| formula | system | functional | remark | d_min(Mo_ads-Mo_surf) [Å] | shortest Cl-Mo distance (adsorbate Cl, surface Mo) [Å] | longest Mo-Cl bond length in the adsorbate [Å] |
|---|---|---|---|---|---|---|
| MoCl4(ads) on H-precovered Mo(110) with an H areal density of 5.3 × 10^14 cm⁻² | A = 1.12 nm² | rev-vdW-DF2 | it may split as it lands | 2.44 | 2.48 | 2.57 |